DFT results

(11-20)-oriented AsGePZn surface (R3m), t_film = 5.9 Å by PBE+D3 → near-Fermi-level density of states (DOS, window half-width ≈ 0.2 eV) 0.284 states/eV per atom
B2 NiAl (Pm-3m) by DFT (r2SCAN) → near-Fermi-level density of states (DOS, window half-width ≈ 0.2 eV) 0.404 states/eV per atom, ⟨vF⟩ 7.476 10⁵ m/s
TiCrCN (R3m), (11-20) surface, 4.4 Å film by DFT (PBEsol) (remark: not the ground state) → near-Fermi-level density of states (DOS, window half-width ≈ 0.2 eV) 0.609 states/eV per atom, spin polarisation in the vicinity of the Fermi level 12.57 %, largest single-site spin moment (m_max) 0.900 μB
(110)-oriented Al2CuNi surface (P4/mmm), t_film = 6.1 Å by DFT (PBE) → near-Fermi-level density of states (DOS, window half-width ≈ 0.2 eV) 0.407 states/eV per atom
Ag2In5 (C2/m) by DFT (r2SCAN) → near-Fermi-level density of states (DOS, window half-width ≈ 0.2 eV) 0.381 states/eV per atom
(111)-oriented Cl6Rb2Sb surface (Fm-3m), t_film = 11.7 Å by DFT (PBEsol) → near-Fermi-level density of states (DOS, window half-width ≈ 0.2 eV) 0.375 states/eV per atom
CoFe (Pm-3m) by PBE+D2 → near-Fermi-level density of states (DOS, window half-width ≈ 0.2 eV) 0.682 states/eV per atom, ⟨vF⟩ 3.536 10⁵ m/s, spin polarisation in the vicinity of the Fermi level -60.20 %, largest single-site spin moment (m_max) 2.761 μB; vs experiment: ordered moment = 3.05 μB (ordered CsCl type, for Fe, approximate)
(11-20)-oriented Fe2SeTe surface (P-6m2), t_film = 5.8 Å by PW91 → near-Fermi-level density of states (DOS, window half-width ≈ 0.2 eV) 1.013 states/eV per atom, spin polarisation in the vicinity of the Fermi level -37.07 %, largest single-site spin moment (m_max) 1.953 μB
(110)-oriented CoFe2Ni surface (P4/mmm), t_film = 8.1 Å by DFT-LDA → near-Fermi-level density of states (DOS, window half-width ≈ 0.2 eV) 0.942 states/eV per atom, spin polarisation in the vicinity of the Fermi level -57.10 %, largest single-site spin moment (m_max) 2.798 μB
SiTi, (001)-oriented film, ~10 Å thick by DFT-LDA → near-Fermi-level density of states (DOS, window half-width ≈ 0.2 eV) 0.831 states/eV per atom
(110)-oriented Fe3Ni2 surface (I4/mmm), t_film = 3.5 Å by DFT (PBEsol) → near-Fermi-level density of states (DOS, window half-width ≈ 0.2 eV) 1.021 states/eV per atom, spin polarisation in the vicinity of the Fermi level -66.30 %, largest single-site spin moment (m_max) 2.968 μB
(001)-oriented KNiS2 surface (C2/c), t_film = 7.6 Å by DFT (PBE) → near-Fermi-level density of states (DOS, window half-width ≈ 0.2 eV) 0.869 states/eV per atom